First-principles data

clean InP(110), C atom (bonded to H, O and 2 C) of intact adsorbed iPrOH, adsorption density 0.68 nm⁻² / PBEsol ΔSCF on r²SCAN+rVV10 geometries (remark: not checked against measurements) / core-level shift of C 1s relative to C bonded to H, O and 2 C in gaseous iPrOH -0.51 eV
zircon-type HfSiO4, complex of B substituting for Si and Ti substituting for Hf (BSi–TiHf), global-minimum configuration found for each charge state / r2SCAN meta-GGA (remark: the pair may not be bound; the supercell may bias an open shell's anisotropy; not checked against measurements) / lowest eigenvalue of the elastic dipole tensor in charge state -2, with the Fermi level at the VBM (positive for lattice expansion) -11.9 eV / second-largest principal value of the elastic dipole tensor P_ij at q = -2 with the Fermi level at the valence band edge (positive sign for expansion) -7.8 eV / P_max(q = -2, E_F = E_VBM), largest eigenvalue of the elastic dipole tensor (positive = expansion) -6.6 eV
EtOH adsorbed on α-quartz SiO2(10-10) with 7.6 vicinal silanols per nm², not dissociated, surface concentration 0.76E14 cm-2 / r²SCAN+rVV10 / shortest O-H···O hydrogen bond length, from surface H to acceptor O 1.51 Å / largest change in O-H bond length on adsorption 0.017 Å / largest change in C-O bond length on adsorption 0.013 Å
β-Si3N4(0001) with respective NH2 and NH surface densities of 6.0 and 6.0 nm⁻², reaction N-AlMe(NH2)* + NH3 → N-Al(NH2)2* + CH4 (co-reactant's ligand exchange; following N-H* + AlMe3 → N-AlMe2* + CH4 and then N-AlMe2* + NH3 → N-AlMe(NH2)* + CH4; the grafted Al is bonded to one N and two NH2 of the surface), lateral cell size 1.50 nm² / r²SCAN+rVV10 / outward dipole of the supercell after the reaction and removal of any gaseous by-product, minus that of the pre-reaction surface 0.10 e Å
3C-SiC, Sn substituting for C (SnC), q = +2, S = 2/2, without phonon–carrier scattering, n_def = 1×10²⁰ cm⁻³ / PBEsol (partly with r²SCAN force constants) + T-matrix and Boltzmann transport (remark: the same calculation in r2SCAN missed its lab check on dopants that give free carriers; leaves out scattering by the defect's spin or reorientation; may not be converged in the phonon mesh; rough, as its electronic state depends on the k-points) / κ_L (300 K, defect mass perturbation only) 180 W/(m·K)
reactant adduct in the vapor-phase protolysis step Ta(CH3)2Cl2I + HI → Ta(CH3)Cl2I2 + CH4, S = 0 / PW6B95-D3(BJ)//ωB97X-D3(BJ) (remark: not checked against measurements) / H(298 K) − ΣH(free reactants, 298 K) -10.0 kJ/mol
diffusion of the Ni vacancy along the coincidence interface of Si-terminated NiSi2(111) with Ta-terminated WC-type TaN(0001), matched at 7:12 surface cells, rotated by 10.9°, TaN strained by -1% and -1% / DFT (PBEsol) (remark: the same calculation in r2SCAN missed its lab check; an idealized interface) / energy of the defect at the boundary minus that of the same defect in bulk NiSi2 -0.43 eV
aqueous H2O2 etch step on an oxidized Ti nitride surface (cluster TiF3-NH2, Ti-N bond broken, O-O bond kept), microsolvated by 3 extra waters, 1 mol/L etchant, metal binds the entering ligand first / PBE0-D3(BJ)/SMD//B3LYP-D4 (remark: this method missed its lab check; includes the metal's uptake of water; the metal may hold too few waters) / relative Gibbs energy of the pre-reactive complex (25 °C, separated reactants as zero) -91.4 kJ/mol / Gibbs free energy of the first intermediate (bond intact, new non-water ligand on the metal) relative to the separated reactants at 25 °C -82.7 kJ/mol / Gibbs energy ΔG at 25 °C of transition state 2 (3 hydrogen transfers) referenced to infinitely separated reactants -68.3 kJ/mol / ΔG of the second intermediate vs. separated reactants (bond intact, new ligand other than H2O on the metal, 25 °C) -106.1 kJ/mol / Gibbs free energy of TS3 (Ti-N bond cleavage and H transfer) relative to the separated reactants at 25 °C -65.8 kJ/mol / G_rel of the product complex (25 °C, reference: infinitely separated reactants) -126.7 kJ/mol
bare Ge(100), with buckled dimers (p(2×2)), Cl atom (bonded to Ge of the surface; one of 2 alike) of the adsorbed product of the step MoO2Cl* → MoO2* + Cl* (earlier: MoO2Cl2 dissociates at its bond to Cl), coverage 0.78 per nm² / r²SCAN+rVV10 (remark: the product may have lower forms) / distance from adsorbate Cl to the bonded surface Ge atom 2.18 Å / vertical position with respect to the top non-H surface atom prior to adsorption 1.5 Å
a-Ga-Zn-O (cation ratio Ga:Zn = 5:1), O atom (bonded to 3 Ga; 3.89 Å from the defect) at interstitial H (charge +1; as a hydroxyl; nearest metals Ga at 2.3 Å, Ga at 2.4 Å, Ga at 2.7 Å, Ga at 2.9 Å and Ga at 3.1 Å) / HSE06 on r²SCAN geometries (remark: such values missed their lab check; a learned potential made the glass) / ¹⁷O NMR quadrupolar coupling parameter C_Q 6.36 MHz
a-Ga-Zn-O (cation ratio Ga:Zn = 1:2), Ga atom (bonded to 4 O; 2.29 Å from the defect) at interstitial H (charge -1; as a hydroxyl; nearest metals Ga at 2.3 Å, Zn at 2.4 Å, Zn at 2.6 Å, Zn at 2.7 Å and Zn at 3.0 Å) / r2SCAN meta-GGA (remark: such values missed their lab check; a learned potential made the glass; metals trap two of the electrons, and in HSE06 such forms are almost never as stable as charge +1; includes a lasting rearrangement of the glass) / gallium-71 quadrupolar coupling C_Q 18.3 MHz / quadrupolar asymmetry 0.19
reactant adduct in the vapor-phase protolysis step W(CH3O)2Br3 + CH3OH → W(CH3O)3Br2 + HBr, 2S+1 = 2 / ωB97X-D3(BJ) / H–Br separation for the bond created by the reaction 2.49 Å / H-Br MBO (bond formed on reaction) 0.06
Mn substituting for Ni at the Σ5 (210)[001] symmetric tilt grain boundary in CsCl-type NiAl, one solute atom per 0.73 nm² / RPBE (remark: not checked against measurements) / E_seg,min (from a substitutional site in bulk NiAl, negative if bound) -0.32 eV
TaB2 (space group P6/mmm), Au migration by the vacancy mechanism, on Ta's site, paired with a vacancy of Ta / r2SCAN meta-GGA / Bader charge on Au at the saddle point -0.53 e / Au magnetic moment at the saddle point 0.04 μB / relaxation volume ΔV_rel at the transition state 11.5 Å³ / shortest Au–B separation in the transition-state geometry 2.09 Å
[Ba(C6H4O2)(OH)(H2O)6]− in water, capped square antiprismatic, singlet, ligand bound by 2 phenolic O; ligand, in any protonation state: catecholate / ωB97M-V/SMD//B3LYP-D4 with 12 explicit outer waters / combined IAO charge of all outer-sphere H2O molecules -0.34 e
a-In-Ga-O (cation ratio In:Ga = 1:2), O atom (bonded to 1 In and 2 Ga at 1.83 to 2.09 Å) (the higher in coupling of 2 such), quenched sample no. 5, free of defects / LAK on r²SCAN geometries (remark: such values missed their lab check; a learned potential made the glass) / ¹⁷O NMR quadrupolar coupling parameter C_Q 4.89 MHz
otherwise clean GaP(110) surface, reaction In(CH3)2* → InCH3* + CH3(g) (desorption of a radical) at a surface P atom, lateral cell area of 1.25 nm² / r²SCAN+rVV10 / r_In-C of the bond to be broken, before breaking 2.16 Å
NaTaO3 perovskite, (110) film at +2% biaxial strain, space group Pna21 / HSE06 on r²SCAN+rVV10 geometries (remark: not checked against measurements) / theoretical band-gap energy 4.1 eV
intermediate in the aqueous cleavage of the Si-Si bond of Si(SiH3)3-SiH3 (a cluster model of silicon) by F⁻ with NH4⁺, 3 further explicit waters, etchant at 1 mol/L, its parts already together, direct path with no adduct; at this point: with the bond broken and a new group on the center / B3LYP-D4/C-PCM / silicon–silicon separation along the bond to the leaving group 3.660 Å / new Si–F bond length 1.701 Å / angle subtended at the central atom by the added group and the leaving group 176 deg
the reactant complex of the gas-phase reaction Ru(cyclo[CHCHCHCHN])(EtCp) + SiF(OSiH3)3 → Ru(cyclo[CHCHCHCHN])F + Si(OSiH3)3(cyclo[C(CH2CH3)CHCHCHCH]), singlet; second reactant: a molecular model of a fluoride; surface modeled: silica / ωB97X-D3(BJ) / distance between the Ru and C atoms whose bond is broken in the reaction 2.15 Å / Mayer bond order for the ruthenium–carbon bond that undergoes cleavage in the reaction 2.55 / distance between the Si and F atoms whose bond is broken in the reaction 1.59 Å / Mayer bond order for the silicon–fluorine bond that undergoes cleavage in the reaction 1.13 / Ru–F separation for the bond created by the reaction 4.30 Å / Ru-F MBO (bond formed on reaction) 0.00
m-ZrO2, Pt substituting for Zr (PtZr), charge -3, spin 1/2, about C1 symmetry, nucleus: Pt with 4 O at 2.02 to 2.33 Å and 1 Zr at 2.79 Å, part of the defect and with the most spin / PBEsol on HSE06 geometries (remark: transition-metal guests' couplings missed their lab check; this charge is never the stable one; much of the isotropic part may be the PAW potential's error; the orbital term is left out, and may be large) / isotropic ¹⁹⁵Pt hyperfine coupling constant A_iso 1259 MHz
[Fe(C6H19N4)(OH)(H2O)2]³⁺ in aqueous solution, distorted octahedral, sextet, ligand bound by 3 amine N, protonated at amine N; ligand, in any protonation state: triethylenetetramine / B3LYP-D4/C-PCM with no outer waters / harmonic frequency of the highest-energy normal mode 3811 cm^-1
a Ga dangling bond (backed by three As) with added Cl near the interface of Al2O3 on In0.5Ga0.5As(110), 1.1 Å into the In0.5Ga0.5As from interface 1, the upper (110) face of In0.5Ga0.5As against Al2O3 / HSE06 hybrid DFT (remark: one site in one model; the site was built around H, so may be tight; a lower structure may be missing; the passivant also bonds to other atoms; not checked against measurements) / ΔE(passivation) with Cl2 molecules as the source or sink of atoms, for ε_F at midgap in In0.5Ga0.5As (negative values exothermic) -1.59 eV / reaction energy for defect + HCl → passivated defect + 1/2 H2 (negative if exothermic), Fermi level at midgap of In0.5Ga0.5As -0.61 eV
aqueous-phase scission of the scandium–nitrogen bond in Sc(OH)F(H2O)-NHSc(OH)2(H2O) (a molecular model for ScN) by the F⁻ ion, microsolvated by 3 extra waters, 1 mol/L etchant, metal binds the entering ligand first / PBE0-D3(BJ)/SMD//B3LYP-D4 (remark: this method missed its lab check; the change with temperature is unreliable; the metal has fewer neighbors than in many solids, so may react far more easily than its film; the metal may hold too few waters; ωB97M-V's barriers on metals are below measured ones; forms with a further bridge, which can be much lower, were left out) / log10(k_Eyring/s⁻¹) per bond at 80 °C with 1 mol/L etchant 5.3